Ag2 Al2 La1 (#139), uniaxially strained by +3% along [110] | HSE06 | V/N 21.9 Å3/atom
Br7 I1 Mg2 V2 (#8) | BEEF-vdW (remark: not the ground state) | largest on-site spin moment 2.682 Bohr magnetons
Cs2KMoBrF5 (I4mm), +1.5% biaxial strain in the (001) plane | HSE06 | largest on-site spin moment 1.976 Bohr magnetons | strain energy per atom 1.174 meV/atom | half-trace of the in-plane stress tensor (compression negative) 0.513 GPa
Al1 Ge1 Mg6 (#123) | r²SCAN | formation energy per atom -0.04 eV per atom
CoPS (P213) | PET-OMat-S (machine-learned potential) | V/N 13.2 Å3/atom
Ca1 S1 Se2 Sn2 (#38) | optB88-vdW (remark: doubtful: the cell and its end members may not have kept one structure) | alloy formation enthalpy from the I4/mmm parent compounds CaSn2S3 and CaSn2Se3 6.538 meV/atom
ZrWCoSi2 (I-4m2), -3% biaxial strain in the (110) plane | GGA-PBEsol | net spin moment 0.17 Bohr magnetons per atom
As2 Au1 Ba2 In1 (#187), using the Ba2AgAuAs2 cell parameters | r²SCAN+SOC | electronic DOS in a window of about ±0.2 eV centered on the Fermi energy 0.577 states/eV per atom
Al2 O6 Sn1 Sr1 (#146) | GGA-PBEsol | stiffness matrix element C44 76.34 GPa | maximum phonon frequency at Γ (simulation cell) 731.6 1/cm | Poisson's ratio (Hill) 0.257 | polycrystalline longitudinal sound velocity 7.206 km/s | v_t (polycrystal) 4.121 km/s | Θ_D (elastic) 619.5 K
C1 N1 Nb3 O1 (#44) | HSE06 | computed band gap 0.00 eV
As4 Ba2 Hf1 Rh2 Ti1 (#21) | r²SCAN | formation energy per atom -1.12 eV per atom
Ag2 H1 P1 S4 (#1) | GGA-PBEsol (remark: doubtful) | m_e* 0.29 m0
L10 VPt, +2% equibiaxial strain in (001), other strain components zero | LAK | electronic DOS in a window of about ±0.2 eV centered on the Fermi energy 0.721 states/eV per atom | average band velocity magnitude at E_F 4.267 10⁵ m/s | strain energy per atom 18.00 meV/atom | half-trace of the in-plane stress tensor (compression negative) 10.16 GPa
Br2 Mg2 Se1 (#164) | TM | m_e* 0.42 m0
Ga2 Hf1 Ti1 Zr8 (#139) | HISS | electronic DOS in a window of about ±0.4 eV centered on the Fermi energy 0.861 states/eV per atom | alloy formation enthalpy from the P4/mmm parent compounds Zr4TiGa and Zr4HfGa 3.188 meV/atom
Au1 Ba2 Ir1 N1 (#123) | SevenNet-0 (machine-learned potential) | Hill shear modulus 17.95 GPa | modulus of elasticity (Hill average) 47.61 GPa | stiffness matrix element C11 55.01 GPa | stiffness matrix element C12 20.33 GPa | stiffness matrix element C13 25.14 GPa | stiffness matrix element C33 236.6 GPa
NbBTe (R-3m) | optB86b-vdW | V/N 16.9 Å3/atom
Ga1 Ge3 Ti2 (#38), ε_biax = +0.8% in the (001) plane | PBEsol+DMFT | max. long-lived d moment (PM state) 0.085 Bohr magnetons | largest instantaneous d-shell moment m_inst 1.639 Bohr magnetons | mass enhancement m*/m 1.131
Al2 Ir1 Mo5 (#115) | GGA-PBEsol | electronic DOS in a window of about ±0.2 eV centered on the Fermi energy 0.627 states/eV per atom | Hill shear modulus 114.7 GPa | modulus of elasticity (Hill average) 297.8 GPa | stiffness matrix element C11 432.3 GPa | stiffness matrix element C12 156.2 GPa | stiffness matrix element C13 139.4 GPa
Al2 C2 Sr1 (#164), +2.4% equibiaxial strain in (0001), other strain components zero | LDA | computed minimum direct energy gap 1.357 eV
Li2ScGaS4 (I-4) | r²SCAN | static dielectric constant ε_0 7.5
Mg2 O3 Zn1 (#139) | GGA-PBEsol | lowest zone-center optical phonon frequency (negative if imaginary) 159.9 1/cm | orientation-averaged phonon thermal conductivity at 300 K 18.62 W/m·K | phonon thermal conductivity perpendicular to the c-axis at 300 K 21.06 W/m·K | mean κ_lat of the monoisotopic crystal at T = 300 K 19.21 W/m·K
Pt2AgCu (P4mm) | GGA-PBEsol | Θ_D (elastic) 283.0 K
L12 Fe3Ge, uniaxially strained by -1% along [111] | r²SCAN+SOC | computed band gap 0.00 eV